According to transition-state theory on rev-vdW-DF2//r²SCAN+rVV10, diethylzinc adsorbed on a full inhibitor layer of (dimethylamino)trimethylsilane (bound by SiMe3(NMe2) + H* → SiC3H9* + C2H7N; 2.8 per nm²), less one molecule per cell, on a-SiO$_{2}$ (4.1 OH/nm²) (lateral cell area: 1.45 nm²) (remark: not checked against measurements; one patch of a glass that a learned potential made; the slab has a lower form; with estimated vibrations) has an Arrhenius activation energy of molecular desorption at 250 °C of 0.51 eV, a 150 °C rate constant for desorption as the intact molecule, as log10(k/s⁻¹) of 10.9, a 250 °C rate constant for desorption as the intact molecule, as log10(k/s⁻¹) of 12.1 and a 350 °C rate constant for desorption as the intact molecule, as log10(k/s⁻¹) of 12.9.